Simulation summary

We ran HSE06 on r2SCAN geometries on an O atom (bonded to 1 Ga and 3 Zn; 3.20 Å from the defect) at an O vacancy (charge +2; the missing O was bonded to 1 In, 1 Ga and 2 Zn; nearest metals Ga at 2.2 Å, In at 2.4 Å, Zn at 2.7 Å, Zn at 2.9 Å and Ga at 3.3 Å) in a-InGaZnO4 cooled at a rate of 270 × 10¹² K/s (remark: such values missed their lab check; a learned potential made the glass) and found that its oxygen-17 quadrupolar coupling C_Q is -3.36 MHz.
When an O atom (bonded to 3 In and 1 Zn; 3.49 Å from the defect) at an O vacancy (charge +2; the missing O was bonded to 2 In and 1 Zn; nearest metals Zn at 2.2 Å, In at 2.3 Å, In at 2.7 Å, Zn at 3.2 Å and In at 3.3 Å) in amorphous In-Ga-Zn-O (In:Ga:Zn = 5:1:3) is calculated with LAK on r2SCAN geometries (remark: such values missed their lab check; a learned potential made the glass), the oxygen-17 quadrupolar coupling C_Q is -1.04 MHz.
When an O atom (bonded to 2 In and 2 Zn at 1.89 to 2.57 Å) in amorphous In-Ga-Zn oxide (In:Ga:Zn = 5:1:6) (defect-free, quenched sample 4) is calculated with LAK on r2SCAN geometries (remark: such values missed their lab check; a learned potential made the glass), the oxygen-17 quadrupolar coupling C_Q is -2.13 MHz.